TiAs$_2$O$_7$ (titanium pyroarsenate) in C2, monoclinic
functional: r2SCAN meta-GGA
energy of formation: -1.89 eV/atom

YHf$_2$Re$_6$ in Cmcm, orthorhombic
functional: r2SCAN meta-GGA
states at Fermi level: 0.78 per eV per atom

La$_3$SnO$_6$ in R-3, rhombohedral
functional: r2SCAN meta-GGA
bulk modulus: 116 GPa

TlIn$_{16}$Se$_7$S$_{16}$ in Pmm2, orthorhombic
functional: HSEsol
volume: 30.0 Å³/atom

Zn2AlSiPSe4 in I-4
functional: r2SCAN meta-GGA
volume: 22.6 Å³/atom

MgZn$_2$BeO$_4$ in I-42m, tetragonal
functional: r2SCAN meta-GGA
volume: 10.4 Å³/atom

RuSi (ruthenium monosilicide) in Pnma, orthorhombic, (010) slab
functional: r2SCAN meta-GGA
work function: 4.54 eV

NaNO$_3$ (sodium nitrate) in Pnma, orthorhombic, (001) slab
functional: r²SCAN+rVV10
surface energy: 0.28 J/m2

SrH$_2$S$_4$ in P2$_1$/c, monoclinic
functional: rev-vdW-DF2
energy of formation: -0.64 eV/atom

Ba$_4$Zn$_4$Ge$_{19}$ in R3c, rhombohedral
functional: SCAN
net moment: 0.00 μB/atom

Ti(CO$_3$)$_2$ (titanium(IV) carbonate) in P-3, trigonal
functional: HSEsol
net moment: 0.00 μB/atom

Tl3NbS4 in I-43m
functional: r²SCAN+rVV10
bulk modulus: 28 GPa